Computed values

SCAN+rVV10 run on LaTeO (Cmce) finished: electronic density of states near the Fermi level (within about 0.4 eV) = 0.179 states/eV per atom
PBEsol run on CsSnSb (P63mc) (remark: doubtful) finished: average high-frequency dielectric constant = 12.19, long-wavelength index of refraction (isotropic average) = 3.491
HSE06 run on TaRh6Pt5 (Cmmm), gold substituting for platinum (site 2 of 3), 1 out of 15 finished: electronic density of states near the Fermi level (within about 0.4 eV) = 0.743 states/eV per atom
r2SCAN run on LaY5Al4 (P4/mmm), (110) surface, 7.5 Å film finished: average nearest-neighbor distance ⟨dNN⟩ = 3.135 Å, minimum interatomic distance = 3.011 Å
HSE06 run on Co2PdNi (100) surface (I-4m2), slab thickness = 5.4 Å (remark: doubtful: the cells may be in different spin or electronic states, so their differences needn't come from the stated change) finished: workfunction = 4.37 eV
rVV10 run on Hf2ZrS4Se2 (C2), sheet, 2 layers finished: cleavage energy = 0.38 J m⁻²
PBEsol run on ScSbS2 (C2/c) finished: bulk modulus = 64 GPa
SevenNet-0 (machine-learned potential) run on Ba5Ga5Sn (P-6m2), mercury substituting for gallium (3-fold site), 1 out of 20 finished: substitution energy E_sub = 0.20 eV
r2SCAN run on MnCoFe6Pt2Ni6 (Cm) finished: formation energy per atom = -0.08 eV per atom
PBEsol run on ThIrSi3 (I4mm), neutral Ar interstitial, under -2% of biaxial strain in the (001) plane (on the ordered crystal's own axes), 25-atom cell finished: electronic density of states near the Fermi level (within about 0.4 eV) = 0.407 states/eV per atom
r2SCANh run on NaCaIrH6 (F-43m), neutral H vacancy, 72-atom cell (remark: doubtful) finished: calculated maximum bandgap in the neighbourhood of the Fermi energy = 1.813 eV
PBEsol run on Cs2MoOF5, (100) film, about 10 Å thick ({110} on the underlying cubic axes), with Cl for the outermost F finished: largest local magnetic moment (spin contribution) = 0.504 μB